Calculated properties

With DFT-PBEsol, we obtain for the (010) surface of MgZn2O3 (space group Cc) (4.8 Å film) an EA of 3.6 eV.
With mBEEF, we obtain for a (100)-oriented surface of GaAlNAs (space group Pmn2_1) (slab thickness = 8.7 Å) an EA of 3.8 eV.
With DFT (LDA), we obtain for the (11-20) surface of K2SiH6 (space group P-3m1) (10.6 Å film) an EA of 2.5 eV.
With HISS, we obtain for a (010)-oriented surface of Na3H2I (space group Immm) (slab thickness = 9.4 Å) an EA of 1.0 eV.
With TASK, we obtain for a sheet of ZrSnSe4 an EA of 5.3 eV.
Calculations on the (10-10) surface of Ga6SbAs5 (space group P31m) (6.1 Å film) with HSE06@PBE yield an EA of 4.2 eV.
Calculations on an atomically thin sheet of SnTeS4 (space group P2/m) (1L nanosheet) with optPBE-vdW yield an EA of 5.3 eV.
With WC, we obtain for a (010)-oriented surface of caesium tribromide (space group Pnma) (slab thickness = 13.1 Å) an EA of 4.0 eV.
Calculations on an atomically thin sheet of Mo3S5Te (space group Cm) (2 layers thick) with vdW-DF (remark: doubtful) yield an EA of 3.7 eV.
With DFT (LDA), we obtain for a (11-20)-oriented slab of K2CuCoH6 (thickness t ≈ 11 Å (ordered-cell indices), F substitution at the outermost H sites) an EA of 3.7 eV.
Calculations on a (001)-oriented surface of ferrous pseudobrookite (FeTi2O5) (slab thickness = 10.0 Å) with DFT-r2SCAN yield an EA of 3.5 eV.
Calculations on a (11-20)-oriented surface of YTlGeBr6 (space group P312) (slab thickness = 14.4 Å) with DFT-PBEsol yield an EA of 3.2 eV.
Calculations on an atomically thin sheet of ordered Sn0.5Ge0.5Se2 (space group P2_1/m) (1L nanosheet) with BEEF-vdW yield an EA of 5.7 eV.
Calculations on the (010) surface of Ga6P5Sb (space group Cm) (5.9 Å film) with r2SCAN+rVV10 yield an EA of 4.9 eV.
Calculations on a (001)-oriented surface of MgS2 (space group Pa-3) (slab thickness = 15.2 Å) with LAK yield an EA of 2.9 eV.
Calculations on a (11-20)-oriented surface of KLiS (space group P6_3/mmc) (slab thickness = 10.4 Å) with DFT-r2SCAN yield an EA of 1.5 eV.
With DFT (LDA), we obtain for the (110) surface of ZnO (space group I4cm) (9.0 Å film) an EA of 4.9 eV. In experiments on ZnO (P63mc), the electron affinity is 4.2 eV.
With WC, we obtain for a (100)-oriented surface of ordered InP0.2As0.8 (space group Imm2) (slab thickness = 6.4 Å) an EA of 4.4 eV.
With vdW-DF, we obtain for a (001)-oriented surface of CaLaCuTe3 (space group P2_1/m) (slab thickness = 9.6 Å) an EA of 3.6 eV.
Calculations on the (100) surface of Pb2OF2 (space group P42/nmc) (16.3 Å film) with DFT-HSE06 yield an EA of 2.9 eV.
With r2SCAN+D3(BJ), we obtain for a sheet of BiTeCl (space group P63mc) (3 layers) (remark: doubtful) an EA of 4.0 eV.
Calculations on a (110)-oriented slab of ordered Rb0.2K0.8F (approximately 11 Å thick, {321} in cubic notation, with cesium replacing the outermost potassium) with DFT-HSE06 yield an EA of 0.7 eV.
Calculations on a (100)-oriented surface of Cs2CdGeTe4 (space group I-42m) (slab thickness = 18.0 Å) with r2SCAN+D3(BJ) yield an EA of 4.1 eV.
Calculations on a (100)-oriented surface of SnGe4C (space group I-4m2) (5.7 Å thick hydrogen-passivated film) with DFT-HSE06 yield an EA of 3.8 eV.
With MS1, we obtain for an atomically thin sheet of GaBNP (space group C2/m) (5 layers thick) an EA of 3.8 eV.
Calculations on the (100) surface of Ag3AsS4 (space group Pmn21) (3.9 Å film) with HISS yield an EA of 3.3 eV.
With HLE16, we obtain for the (11-20) surface of SrMg5P4 (space group P-3m1) (6.3 Å film) an EA of 3.5 eV.
Calculations on an atomically thin sheet of ZrSnS4 (space group P2_1/m) (2 layers thick) with r2SCAN+rVV10 yield an EA of 5.4 eV.
Calculations on a (001)-oriented surface of lunar caustic (space group P2_12_12) (slab thickness = 10.2 Å) with DFT (LDA) yield an EA of 4.7 eV.
Calculations on the (11-20) surface of Pb2SnS2Te (space group P-3m1) (4.3 Å film) with HSEsol yield an EA of 3.2 eV.
With r2SCAN+SOC, we obtain for a (110)-oriented surface of Cs2KIrF6 (space group Fm-3m) (slab thickness = 12.8 Å) an EA of 1.4 eV.
Calculations on the (001) surface of Ca2GeS4 (space group Fddd) (11.3 Å film) with HISS+SOC yield an EA of 3.4 eV.